Calculated properties

La₂Pt₄AuGa₃ [P4̄m2, #115] was studied in r2SCAN, where its plasma frequency equals 3.99 eV, its rms Fermi velocity ⟨v_F²⟩^(1/2) equals 6.00 ×10⁵ m/s, its bulk resistivity × electron mean free path equals 19.4 ×10⁻¹⁶ Ω m², its lowest free-carrier plasma energy equals 3.56 eV, its max. plasma freq. equals 4.18 eV and its resistivity scaling figure of merit ρλ for the best axis equals 17.3 ×10⁻¹⁶ Ω m².